First-principles data

Formula, System, Theory, Remark, "log10 of net reaction events per site per second at 250 °C, disregarding competing reactions", "log10 of net reaction events per site per second at 400 °C, disregarding competing reactions", "log10 of net reaction events per site per second at 550 °C, disregarding competing reactions"
non-crystalline SiO2 with 4.1 surface OH groups per square nanometer, "reaction O-H* + MoCl5 → O-MoCl4* + HCl at a full inhibitor layer of butylphosphonic acid (bound by BuPO3H2 + OH* → PC4H10O3* + H2O; 3.4 per nm²), less one molecule per cell,, 10 Pa gas pressure, 1.45 nm² cell", transition-state theory on optB88-vdW//r2SCAN+rVV10, "not checked against measurements; from a constrained structure, not a true saddle; one patch of a glass that a learned potential made; the separated products may be too high; the slab has a lower form; with estimated vibrations", -5.6, -1.7, -1.2